crystal & space group & system & theory & remark & result \\
\hline
trigonal ClIrPr & P$\bar{3}$m1, trigonal & - & r2SCAN+rVV10 & - & exfoliation energy 15.58 meV/Å² \\
zircon-type scandium orthoarsenate & - & - & r2SCAN+rVV10 & - & formation energy -2.5 eV/atom \\
tetragonal C$_{2}$NZr$_{6}$ & P4$_{2}$/mnm, tetragonal & - & HSE06 & - & theoretical band gap 0.0 eV \\
orthorhombic CuNiO$_{4}$Pd & Imma, orthorhombic & - & r2SCAN+U & - & formation energy -0.8 eV/atom \\
orthorhombic HgSTe$_{2}$Zn$_{2}$ & Cmc2$_{1}$, orthorhombic & - & the study of doping limits (r2SCAN+rVV10, against HSE06's band edges) & - & n-type doping limit below the conduction-band bottom 0.19 eV; p-type doping limit above the valence-band top -0.23 eV \\
TaRuSi & Ima2 & slab: large & RPBE & - & adsorption energy of OH by RPBE -1.458 eV \\
monoclinic C$_{3}$La$_{2}$Mo$_{2}$ & C2/m, monoclinic & - & r²SCAN & - & shear modulus 72 GPa; Young's modulus 183 GPa \\
monoclinic Mn$_{2}$O$_{8}$Ti$_{3}$ & C2/m, monoclinic & - & HSE06 & - & formation energy -2.8 eV/atom \\
hexagonal CuKSe & P6$_{3}$/mmc, hexagonal & - & r²SCAN & - & theoretical band gap 0.6 eV \\
LaSiO3F & P-62c & - & r²SCAN & - & bulk modulus 113 GPa \\
tetragonal Co$_{5}$Ga$_{2}$Tc & I4/mmm, tetragonal & - & r²SCAN & - & largest atomic moment 2.06 μB; magnetisation 1.02 T; size of the spin polarisation at Fermi level 2 %; lead of parallel spins over the best other order 36 meV per magnetic atom \\
trigonal AgGa$_{2}$Sc$_{3}$ & P$\bar{3}$m1, trigonal & (12$\bar{3}$4) face & r²SCAN & - & surface energy 1.4 J/m2 \\
GaAs (gallium monoarsenide) & - & (110) face, against: water & band alignment in G0W0 (on r2SCAN's bands) & - & margin for making hydrogen at pH 7 by G0W0 -0.25 eV; margin for making oxygen at pH 7 by G0W0 0.46 eV; limiting margin for splitting neutral water by G0W0 -0.25 eV \\
rhombohedral Bi$_{10}$Te$_{3}$ & R$\bar{3}$m, rhombohedral & - & HSE06 & - & theoretical band gap 0.0 eV \\
orthorhombic NiRh$_{2}$Te$_{2}$ & Ibam, orthorhombic & (010) face, no spin & r²SCAN & - & surface energy 0.5 J/m2 \\
Hf6CN5 & C2/m & dilute Os solute & r²SCAN & - & heat of solution of Os 3.43 eV; heat of solution of Os at saturation 3.43 eV; change of volume by one atom of Os -3.2 Å³ \\
Ge3Te2Se & P3m1 & - & the study of doping limits (r2SCAN+rVV10, against HSE06's band edges) & - & n-type doping limit below the conduction-band bottom 0.67 eV; p-type doping limit above the valence-band top -0.48 eV; lower doping limit -0.48 eV \\
orthorhombic OsPa & Cmcm, orthorhombic & - & r²SCAN & - & density 16.59 g/cm³; energy above competing phases -181 meV/atom; cohesive energy 7.74 eV/atom; states at Fermi level 0.67 per eV per atom \\
monoclinic Cu2SiS3 & Cc & (13-3) surface & r²SCAN & may be polar & surface energy 0.5 J/m2 \\
B2 YRh & Pm-3m & - & r2SCAN, from the Fermi surface & - & mean plasma frequency 4.60 eV \\
Mg2SnGeN4 & Pmn21 & - & r2SCAN+rVV10 & - & volume 13 Å³/atom \\
tetragonal VMoO$_{5}$ (vanadyl molybdate) & P4/n, tetragonal & - & r2SCAN+U+rVV10 & - & bulk modulus 38 GPa \\
orthorhombic CoLa$_{4}$Sn$_{8}$ & Pmm2, orthorhombic & - & r²SCAN & - & density 7.05 g/cm³; energy above competing phases 17 meV/atom; cohesive energy 4.23 eV/atom; states at Fermi level 0.40 per eV per atom \\
Ga4SnC4 & P63mc & - & r²SCAN & - & density 6.26 g/cm³; energy above competing phases 548 meV/atom; cohesive energy 4.46 eV/atom \\
tetragonal GeHfSe & P4/nmm, tetragonal & - & RPA on RPBE's orbitals, for r2SCAN's lowest face & - & surface energy by the RPA 0.54 J/m² \\
trigonal La$_{2}$OSc$_{2}$ & P$\bar{3}$m1, trigonal & - & r²SCAN & - & density 5.51 g/cm³; energy above competing phases 159 meV/atom; cohesive energy 4.88 eV/atom; states at Fermi level 1.18 per eV per atom \\
C14 Laves phase BaMg$_{2}$ & - & (10$\bar{1}$2) face & r²SCAN & - & surface energy 0.6 J/m2 \\
Sr2ZnMoO6 & I4/m & - & HSE06 & - & formation energy -2.4 eV/atom \\
tetragonal HgMg$_{3}$Te$_{16}$Zn$_{12}$ & I$\bar{4}$m2, tetragonal & - & HSEsol & - & theoretical band gap 2.1 eV \\
triclinic Bi$_{16}$GeO$_{40}$S$_{7}$ & P1, triclinic & - & HSE06 & - & theoretical band gap 3.7 eV \\
monoclinic O$_{8}$SnTi$_{3}$ & P2/m, monoclinic & - & derived from HSE06, and from the study of self-trapping (r2SCAN, with the carrier's self-interaction removed), with any spin-orbit correction & - & theoretical band gap, with any spin-orbit shift, less the depth of the self-trapped hole's level 2.28 eV \\
monoclinic BFe$_{3}$Ga & C2/m, monoclinic & (001) face & r²SCAN & - & work function 4.6 eV \\